Pd2Si (P-62m), added Os atom, having taken the site of one Pd, which it pushed off | r2SCAN meta-GGA | net Bader charge of osmium -1.12 e | Os magnetic moment 0 μB | defect relaxation volume 18.2 Å³ | nearest Os–Si separation 2.36 Å | nearest Os–Pd separation 2.90 Å
molybdenum monocarbide (P-6m2, hexagonal), vacancy-mediated migration of Os, on the C sublattice, in a pair with one C vacancy | r2SCAN meta-GGA | Q_Bader(Os), lowest-energy state -0.44 e | Os magnetic moment in the lowest-energy configuration 0 μB | defect-induced volume change upon relaxation, lowest-energy state 12.0 Å³ | shortest Os-C distance in the lowest-energy state 2.35 Å | shortest Os-Mo distance in the lowest-energy state 2.38 Å
tantalum carbide (Fm-3m, cubic), Os interstitial migration | r2SCAN meta-GGA | q_Bader(Os) at the transition state -0.17 e | μ(Os) at the transition state 0 μB | transition-state relaxation volume 25.8 Å³ | shortest Os–C separation in the transition-state geometry 1.93 Å | shortest Os–Ta separation in the transition-state geometry 2.16 Å
vanadium nitride (P-6m2, hexagonal), Os_V defect | r2SCAN meta-GGA | net Bader charge of osmium 1.02 e | Os magnetic moment 0 μB | defect relaxation volume 2.4 Å³ | nearest Os–N separation 2.08 Å | nearest Os–V separation 2.66 Å
molybdenum phosphide (P-6m2, hexagonal), Os_P defect | r2SCAN meta-GGA | net Bader charge of osmium -0.53 e | Os magnetic moment 0 μB | defect relaxation volume 7.3 Å³ | nearest Os–Mo separation 2.44 Å | nearest Os–P separation 2.57 Å
iridium oxide (P4_2/mnm, tetragonal), Os interstitial migration | r2SCAN meta-GGA (remark: a structure wasn't relaxed in its final electronic state) | Q_Bader(Os), lowest-energy state 1.93 e | Os magnetic moment in the lowest-energy configuration 0 μB | defect-induced volume change upon relaxation, lowest-energy state 15.0 Å³ | shortest Os-O distance in the lowest-energy state 1.88 Å | shortest Os-Ir distance in the lowest-energy state 2.44 Å